{"compound": "Ni2CuAl3", "space_group": "#65", "system": "(010)-oriented surface, 6.1 Å slab", "method": "MACE-MPA-0 (machine-learned potential)", "surface energy σ [J m-2]": 1.48}
{"compound": "KO3Cl", "space_group": "#62", "system": "(100)-oriented surface, 6.9 Å slab", "method": "PET-MAD-S 1.6 (machine-learned potential)", "surface energy σ [J m-2]": 0.12}
{"compound": "rutile VO2", "space_group": "P42/mnm", "system": "(001) surface, 7.1 Å film", "method": "DFT (PBE)", "surface energy σ [J m-2]": 1.23}
{"compound": "BaNi2As2", "space_group": "#12", "system": "(010)-oriented surface, 8.4 Å slab", "method": "DFT (PBEsol)", "remark": "doubtful: it includes the strain energy of another functional's geometry", "surface energy σ [J m-2]": 0.77}